Computed values

FeNiGe [Pnma, orthorhombic] was studied in DFT (PBE), where its crystallographic density D_x equals 8.42 g cm⁻³, its E_hull (compound itself excluded from the hull) equals 67 meV atom⁻¹, its atomisation energy per atom equals 4.61 eV atom⁻¹ and its density of states at the Fermi energy equals 0.78 per eV per atom.